Sc2ZrAlC (space group P4/mmm) by r2SCAN meta-GGA → bulk modulus 118 GPa
tetragonal SiGeO₄ (space group I4̄) by mBJ → median energy of the optical transitions 15.64 eV
trigonal In₅AlP₅Sb (space group P3m1), Si replacing P (site 2 of 5), 1 in 15 by r²SCAN+D3(BJ) (remark: doubtful: the moment doesn't fit the electron count, so bands are partly filled on this k-mesh) → net spin moment of the cell 0.555 μB, largest spin moment on one atom 0.051 μB
TaIrSi (space group Pnma), Mn substituting for Ta, 1 in 8 by HSE06 hybrid DFT → density of states within about 0.4 eV of the Fermi level 0.257 states/eV per atom, spin polarisation near the Fermi level 4.86 %, net spin moment of the cell 3.916 μB, largest spin moment on one atom 4.232 μB
(100) orthorhombic BaY₂NiO₅ surface (space group Immm), 7.5 Å film by MACE-MPA-0 (machine-learned potential) (remark: not the ground state) → surface energy 1.18 J/m2
monoclinic FeCo₄Ni₂ (space group Cm) by r2SCAN meta-GGA → volume 10.8 Å³/atom
Mg₂LaAs₂, film, in (101̄1) orientation,, about 10 Å thick (on the ordered crystal's own axes) by DFT (PBEsol) → work function 4.34 eV
(110) orthorhombic Rb₂PdF₃Cl surface (space group Amm2), 5.3 Å film by vdW-DF3-opt1 → ionization energy 5.01 eV
tetragonal K₃OBr (space group P4/mbm) by r²SCAN+D4 → energy of formation -1.56 eV/atom
FeCo4Pd5PtCu (space group Pm) by MACE-MPA-0 (machine-learned potential) → shear modulus (Hill average) 81.13 GPa, Young's modulus (Hill average) 211.3 GPa, highest zone-centre vibration of the computed cell 233.4 cm⁻¹, energy of mixing from FeCo4Pt6Cu and FeCo4Pd6Cu in the Pmm2 structure -5.863 meV/atom, Poisson's ratio (Hill average) 0.302, longitudinal speed of sound in a polycrystal 5.103 km/s
(110) tetragonal Hf₄MnRh₃ surface (space group P4/mmm), 9.1 Å film by DFT (PBEsol) → mean distance to the nearest neighbour 2.639 Å, distance between the film's outermost nuclei 7.003 Å, shortest distance between two atoms 2.497 Å
monoclinic Sc₃Hf₂ZrN₆ (space group C2/m) by HSE06 hybrid DFT → density of states within about 0.4 eV of the Fermi level 0.197 states/eV per atom
(010) orthorhombic Ba₅RhAu₂ surface (space group Pbam), 13.4 Å film by DFT (PBEsol) → density of states within about 0.2 eV of the Fermi level 0.805 states/eV per atom
monoclinic BiNbO₄ (space group C2/c) by r2SCAN meta-GGA → lattice constant a 7.165 Å, lattice constant b 11.26 Å, lattice constant c 5.101 Å
rhombohedral OsTlO₃ (space group R3̄) by DFT (PBEsol) (remark: doubtful: the gap is so narrow that the bands may be crossed or inverted) → calculated band gap 0.12 eV
Co2Ag2Cu (space group C2/m), (001) surface, 16.6 Å film by optPBE-vdW → work function 4.60 eV
hexagonal Cs₂Mo₃As₃ (space group P6̄m2), Si replacing As (site 2 of 2), 1 in 12 by HSE06 hybrid DFT → substitution energy 1.32 eV
(110) tetragonal Ca₄YIn₅ surface (space group P4/mmm), 10.7 Å film by DFT (PBEsol) (remark: doubtful) → density of states within about 0.2 eV of the Fermi level 0.698 states/eV per atom
trigonal Pt₇Cu₂ (space group P3̄1m), neutral B at an interstitial site, 27-atom cell by OFR2 → density of states within about 0.4 eV of the Fermi level 0.942 states/eV per atom
(110) tetragonal Ta₂MnFe surface (space group P4/mmm), 8.6 Å film by r2SCAN meta-GGA → density of states within about 0.2 eV of the Fermi level 0.750 states/eV per atom, spin polarisation near the Fermi level 10.66 %, largest spin moment on one atom 3.047 μB
(100) tetragonal AgZnVO₄ surface (space group I4̄), 12.6 Å film by mBEEF (remark: doubtful: it includes the strain energy of another functional's geometry) → surface energy 0.48 J/m2
tetragonal SrIr₂In₂ (space group I4/mmm), Al replacing In, 1 in 10 by HSE06 hybrid DFT → density of states within about 0.4 eV of the Fermi level 0.390 states/eV per atom
Zn₂SiO₄ phase II, Ru replacing Zn, 1 in 16 by HSE06 hybrid DFT → lattice constant a 7.076 Å, lattice constant c 6.447 Å, mean distance from the doped site to its 4 nearest neighbours 2.072 Å, change in volume per atom 0.915 %
monoclinic Ba₂MnB₂O₆ (space group C2/m) by PET-OMat-S (machine-learned potential) (remark: not the ground state) → volume 13.6 Å³/atom
TiNi2Si2 (space group I4/mmm) by WC → energy of formation -0.68 eV/atom
(100) monoclinic Zr₈N₃O₂ surface (space group C2/m), 15.6 Å film by DFT (PBEsol) → density of states within about 0.2 eV of the Fermi level 0.737 states/eV per atom
monoclinic Ga₈TeSe₅S₂ (space group Pm), Ge replacing Ga (site 1 of 8), 1 in 32 by HSE06+D3(BJ) (remark: doubtful: it includes the strain energy of another functional's geometry) → substitution energy 2.23 eV
(100) orthorhombic TiCu₂ surface (space group Cmcm), 7.9 Å film by EAM (force field) → surface energy 1.61 J/m2
(100) tetragonal TaSiP surface (space group P4/nmm), 10.2 Å film by DFT (PBEsol) → work function 4.65 eV
monoclinic Ti₃ZnAl (space group C2/c), Hg replacing Al, 1 in 6 by r2SCAN meta-GGA → substitution energy 0.62 eV
(0001) trigonal Rh₇Pt₂ surface (space group P3̄1m), 19.8 Å film by mBEEF → calculated band gap 0.00 eV
(001) monoclinic RuZnO₄ surface (space group P2/c), 7.5 Å film by DFT (PBEsol) → ionization energy 6.23 eV